* SrPtH2 in R-3m: PET-MAD-S 1.6 (machine-learned potential) G_VRH 27.72 GPa, E_VRH 69.83 GPa, C11 89.14 GPa, C12 35.61 GPa, C13 22.21 GPa, C33 97.33 GPa
* Mg2CaNP in P4/mmm: DFT-PBEsol G_VRH 70.43 GPa, E_VRH 165.5 GPa, C11 185.5 GPa, C12 57.13 GPa, C13 25.52 GPa
* Mg2SrAs2 in C2/m: DFT-PBEsol G_VRH 37.34 GPa, E_VRH 90.04 GPa, max. Γ phonon freq. (computed cell) 312.8 cm⁻¹, isotropic Poisson ratio (VRH) 0.206, polycrystalline longitudinal sound velocity 5.110 km/s, S-wave velocity of the polycrystalline material 3.111 km/s
* SnAuSb in P2_13: DFT-HSE06 G_VRH 24.05 GPa, E_VRH 65.54 GPa, C11 137.2 GPa, C12 50.33 GPa, C44 15.83 GPa, isotropic Poisson ratio (VRH) 0.362
* SnGe2SiS8 in P-4: MACE-MPA-0 (machine-learned potential) G_VRH 14.13 GPa, E_VRH 34.84 GPa, C11 39.09 GPa, C12 1.88 GPa, C13 20.52 GPa, C33 42.89 GPa
* RuY2P in Amm2: PET-OMAD-S (machine-learned potential) G_VRH 37.79 GPa, E_VRH 100.1 GPa, isotropic Poisson ratio (VRH) 0.325, polycrystalline longitudinal sound velocity 4.785 km/s, S-wave velocity of the polycrystalline material 2.436 km/s, Debye temperature (elastic) 298.4 K
* CuNiZrSi2 in I-4m2: MACE-MPA-0 (machine-learned potential) G_VRH 79.12 GPa, E_VRH 201.3 GPa, C11 221.1 GPa, C12 87.72 GPa, C13 113.6 GPa, C33 264.9 GPa
* TaCs2OF5 in I4mm: DFT-PBEsol G_VRH 4.92 GPa, E_VRH 13.19 GPa, C11 20.74 GPa, C12 11.94 GPa, C13 10.01 GPa